Computed values

Q: What does DD-RSH-CAM give for Sc_Al in tetragonal ordered Ga0.5Al0.5Sb in P-4m2 (an ordered alloy)?
A: The sole stable charge state is 0.00 e.

Q: What does hybrid DFT (HSE06) give for a Si_Hf-Sn_Hf pair in m-hafnia (charge -1, spin 1/2, about C1 symmetry, nucleus: O with 3 Hf at 2.14 to 2.27 Å and 1 Sn at 2.33 Å, 2.33 Å from the atom with the most spin) (remark: this charge is never the stable one)?
A: The oxygen-17 hyperfine interaction tensor eigenvalue closest to zero is -58.4 MHz, the ¹⁷O principal hyperfine coupling constant (middle by magnitude) is -58.5 MHz, the largest-magnitude principal value of the ¹⁷O hyperfine tensor is -100 MHz and the core-polarization contribution to the ¹⁷O isotropic hyperfine coupling constant is 10.8 MHz.

Task: estimate the optB88-vdW on rev-vdW-DF2 geometries result for an ordered monolayer of the amine C8H19N (R-NH2 → RNH2*, R = octyl) on bare Ni(111) (3.85 molecules per nm², 1 per cell) (remark: not checked against measurements; uncertain by about 0.2 μB).
Answer: FM slab spin moment difference, coated minus uncoated -0.2 μB per molecule

Q: What does DFT (r2SCAN) give for an O atom (bonded to 1 In and 3 Zn; 3.16 Å from the defect) at an O vacancy (charge 0; the missing O was bonded to 1 In and 3 Zn; nearest metals Zn at 1.6 Å, Zn at 2.1 Å, Zn at 2.3 Å, In at 2.6 Å and Zn at 3.3 Å) in amorphous oxide of In and Zn in the atomic ratio 1:5 (remark: such values missed their lab check; a learned potential made the glass; the sign means little, as η is near 1)?
A: The ¹⁷O C_Q is 1.19 MHz and the η (EFG) is 0.95.

Q: What does DD-r2SCAN + one-dimensional multiphonon theory with HSE06 coupling give for a Ge_Ga-N_i pair in wurtzite gallium(III) nitride in P6_3mc (net spin 1 μB at charge +1 and 0 μB at charge 0) (remark: other routes probably dominate; such values missed their lab check badly, and real capture can be far faster)?
A: The electron capture cross-section σn at 300 K via direct multiphonon emission, defect charge q = +1 before capture is 6e-19 cm².

Q: What does r2SCAN ΔSCF on r2SCAN+rVV10 geometries give for a C atom (bonded to 3 H and N; one of 8 alike) of intact adsorbed Zr(NMe2)4 on clean TiN(100) (coverage 0.86 per nm²) (remark: not checked against measurements)?
A: The initial-state part of the C 1s shift (relative to C bonded to 3 H and N in gaseous Zr(NMe2)4, a mean over 8 such atoms, after adding the adsorbate-free surface's work function) is 0.40 eV.

Task: estimate the r2SCAN+rVV10 result for the reaction O-H* + Nb(OEt)5 → O-Nb(OEt)4* + EtOH (first ligand exchange) on α-cristobalite SiO2(101) slab with 4.9 single Si–OH groups per square nanometer of surface (1.63 nm² cell).
Answer: top of the slab's occupied states referenced to vacuum before the step -8.31 eV, slab LUMO energy relative to vacuum before the reaction step -1.60 eV, vacuum-referenced highest occupied level of the reacted slab once any volatile product has desorbed -6.66 eV and E_LUMO of the reacted slab vs. vacuum (any gas-phase product removed) -2.23 eV

Task: estimate the r2SCAN+rVV10 result for the reaction O(surface) + 2 HBr(g) → 2 Br(surface) + H2O(g) on restructured bare (001) surface of monoclinic ZrO2 following exchange of 5.6 oxygen atoms per nm² for 2 Br apiece (1.07 nm² cell) (remark: not checked against measurements; a rebuilt layer, which a real surface needn't reach).
Answer: mean energy of reaction for building up this coverage from zero -1.31 eV and mean differential reaction energy over the coverage step from 2.8 per nm² to this coverage -0.65 eV

Task: estimate the r2SCAN+rVV10 with HSE06 band edges result for Pb_Ga in zinc-blende gallium antimonide in F-43m (remark: an unsure finite-size correction; spin-orbit coupling matters here, and is left out; this method missed its lab check).
Answer: (+/0) donor level above the valence band 0.81 eV and (+/0) donor level below the conduction band 0.07 eV

Q: What does optB88-vdW//rev-vdW-DF2 give for Ni(iPr-amd)2 adsorbed on Al-terminated NiAl(100) (iPr-amd: N,N'-diisopropylacetamidinate) (remark: the same calculation in rev-vdW-DF2 missed its lab check on binding energies; an adsorbed state has a lower form, perhaps behind a barrier; some starts fell apart, so it may be short-lived)?
A: The harmonic free energy of adsorption at 10 Pa and 200 °C is 0.10 eV, the harmonic free energy of adsorption at 10 Pa and 300 °C is 0.41 eV and the harmonic free energy of adsorption at 10 Pa and 400 °C is 0.72 eV.

Q: What does G0W0@ωB97X-D3(BJ)//ωB97X-D3(BJ) give for gaseous B(OMe)3 (name: trimethoxyborane) (remark: not checked against measurements)?
A: The electron binding energy of occupied level 11, numbered downward from the highest with degenerate levels taken together is 22.7 eV, the electron binding energy of occupied level 12, numbered downward from the highest with degenerate levels taken together is 31.3 eV and the electron binding energy of occupied level 13, numbered downward from the highest with degenerate levels taken together is 32.5 eV.

Q: What does r2SCAN+rVV10 give for the reaction P(SiH3)3(g) → P(SiH3)2* + SiH3* (dissociative adsorption; P(SiH3)2 goes to the Ge adatom and SiH3 to the Ge rest atom) at an adatom and the nearest rest atom (bare Ge and bare Ge) on clean adatom-covered Ge(111)-(2×2) surface (1.66 nm² cell)?
A: The zero-point vibrational energy (ZPVE) correction to the barrier height, measured from the adsorbed state is 0.00 eV, the zero-point vibrational energy (ZPVE) correction to the TS energy, relative to the separated reactants is 0.01 eV, the ZPE shift of the initial-state adsorption energy (before reaction) is 0.01 eV and the zero-point energy correction to the reaction energy from the separated reactants to the product is 0.00 eV.

Q: What does rev-vdW-DF2 give for a 5-atom Pd cluster on β-Si3N4(10-10) with 4.5 NH2 and 4.5 NH per nm² (lowest form found, unreacted with the surface) (remark: the same calculation in r2SCAN+rVV10 missed its lab check; may include a change of the surface itself)?
A: The Eb/n relative to isolated adatoms (positive = attractive) is 0.84 eV and the detachment energy of one atom to an isolated adatom is 1.33 eV.

Q: What does HSE06 on r2SCAN geometries give for an O atom (bonded to 2 Ga and 1 Zn; 2.59 Å from the defect) at an O vacancy with one H 2.5 Å away (charge -1; as H on metal; the missing O was bonded to 2 Ga and 2 Zn; the metals nearest to the vacant site are Zn at 1.6 Å, Ga at 2.1 Å, Ga at 2.2 Å, Zn at 2.4 Å and Ga at 3.6 Å) in amorphous oxide of Ga and Zn in the atomic ratio 2:1 (remark: such values missed their lab check; a learned potential made the glass; metals trap two of the electrons)?
A: The ¹⁷O C_Q is 5.27 MHz.

Task: estimate the ωB97X-D3(BJ) result for the transition structure for formation of ReClF5 and BCl2F via gas-phase ligand exchange of ReF6 with BCl3 (doublet path, step 2 of 2).
Answer: Re–F separation for the bond that undergoes scission in the reaction 2.29 Å, Mayer bond order of the Re–F bond broken in the reaction 0.26, B–Cl separation for the bond that undergoes scission in the reaction 2.11 Å, Mayer bond order of the B–Cl bond broken in the reaction 0.60, distance between the Re and Cl atoms that become bonded in the reaction 2.41 Å and Re–Cl Mayer BO (bond made in the reaction) 0.77

Q: What does rev-vdW-DF2 give for the band of the O-H stretch of OH bonded to Ga and In (one mode per cell) at the reacting site after the step O-H* + AlMe3 → O-AlMe2* + CH4 on amorphous InGaZnO4 surface model (OH coverage = 6.9 nm⁻²) (1.2 nm² cell) (remark: such values missed their lab check in r2SCAN+rVV10; one small patch, and a learned potential made the glass; the product may have lower forms)?
A: The vibrational frequency in the harmonic approximation is 3662 1/cm.

Q: What does r2SCAN on r2SCAN+rVV10 geometries give for intact adsorbed benzotriazole on structurally distorted (100)-oriented cubic TaN with a bare surface (coverage 0.65 per nm²) (remark: the thin slab distorts; the surface is metastable, as it has a lower form)?
A: The WF after adsorption is 3.26 eV.

Task: estimate the HSE06 ΔSCF result for an O atom (bonded to 2 Si at 1.59 to 1.71 Å with an angle of 144°; 3.0 Å from the defect's centre; 1.6 Å into the amorphous SiO2 from the interface) at a regular Si-Si bond with added N (charge -1; 1.0 Å into the Si from the interface) in a stack of nitrogen-containing SiO2 on the (001) surface of silicon (remark: atoms' shifts narrowly missed their lab check; one small model of the interface).
Answer: EB(O 1s, with defect) − EB(O 1s, same atom without defect) -1.64 eV

Q: What does DFT-LDA give for the 8-formula-unit SrTiO3 perovskite supercell with 1 Pb substituted for Sr (stress-free, space group R3, pseudocubic axes a ≤ b ≤ c) (remark: the same calculation in r2SCAN+rVV10 missed its lab check; the cell is polar, so this may be a frozen ferroelectric's response; omits the quantum motion that keeps real SrTiO3 non-polar)?
A: The soft phonon frequency for polarization along a is 30 1/cm, the soft-mode frequency ωs in the b direction is 30 1/cm, the soft phonon frequency for polarization along c is 30 1/cm, the soft-mode fraction of the ionic dielectric tensor component ε_ion,aa is 0.10, the Δε_soft/ε_ion along b is 0.10 and the soft-mode share of the c-axis lattice permittivity is 0.10.

Q: What does harmonic transition-state theory on rev-vdW-DF2 give for the surface reaction CH3OH* → CH3* + OH* on the (0001) facet of Ru precovered with 2.5 acac nm⁻² (1.59 nm² cell, acac: acetylacetonate) (remark: this method missed its lab check on clean surfaces' barriers; the barrier may be too high, as the path starts above the reactants' lowest state; the barrier may be too low, as DFT didn't follow the whole path)?
A: The log10 of the rate constant of the forward reaction in s⁻¹ at 200 °C is -3.1, the log10 of the rate constant of the forward reaction in s⁻¹ at 300 °C is 0.0, the log10 of the rate constant of the forward reaction in s⁻¹ at 400 °C is 2.1, the log10 of the reverse rate coefficient in s⁻¹ per surface site at 300 °C, for unit coverages of the reacting species is -9.6 and the log₁₀ of the reaction probability per gas-surface collision at 300 °C, without blocking by the layer is -10.2.

Q: What does DFT (PBEsol) give for Y/V co-doped tetragonal HfO2 (P42/nmc) with 6.25% Y and 6.25% V on the cation sites (stress-free, one quasi-random Hf28Y2V2O64 cell) (remark: not checked against measurements; the tetragonal cell is distorted, and is tetragonal only on average)?
A: The ε∞ (mean) is 5.26.

Task: estimate the transition-state theory on rev-vdW-DF2//r2SCAN+rVV10 result for the etch step HBr(g) → Br (on 1 Al) + H (on 1 O), with the surface's O-Al and O-Al parted (HBr splitting its H-Br bond, starting over Al and O) on amorphous Al2O3 with 7.2 F per nm² (1.11 nm² cell) (remark: not checked against measurements; a lower path may exist; a surface atom is also pulled from its site; one patch of a glass that a learned potential made; the surface is metastable, as it has a lower form).
Answer: common logarithm of the rate in s⁻¹ per empty site for crossing the barrier from the gas at 1 Torr and 600 °C 4.2, log₁₀ of the surface reaction rate constant k (s⁻¹) from the adsorbed state at 25 °C 7.2, log₁₀ of the surface reaction rate constant k (s⁻¹) from the adsorbed state at 250 °C 9.7 and log₁₀ of the surface reaction rate constant k (s⁻¹) from the adsorbed state at 600 °C 11.0

Q: What does LDA + Kubo-Greenwood on PBEsol geometries give for random substitution of zirconium by aluminum in cubic AlZr3 in Pm-3m (5.8 per 100 lattice sites, or 8% of the Zr sites, atoms at rest, averaged over directions)?
A: The electrical resistivity in the T → 0 limit is 114 μΩ-cm and the specific residual resistivity of the defects ρ0/c is 20 μΩ cm per % of sites.

Q: What does HSE06 + one-dimensional multiphonon theory give for Si_i in diamond cubic silicon (net spin 0 μB at charge +2 and 1 μB at charge +1) (remark: one charge is never the lowest (negative U); from an extrapolated curve; near or past the s-wave limit, so it only shows fast capture; such values missed their lab check badly, and real capture can be far faster)?
A: The electron capture cross-section σn at 300 K via direct multiphonon emission, defect charge q = +2 before capture is 9.2e-14 cm², the electron capture cross-section σn at 450 K via direct multiphonon emission, defect charge q = +2 before capture is 1.5e-13 cm², the Cn (300 K, direct multiphonon capture, defect charge q = +2 before capture) is 1.9e-06 cm³/s and the activation energy of the electron capture cross-section near 300 K, charge state +2 is 0.03 eV.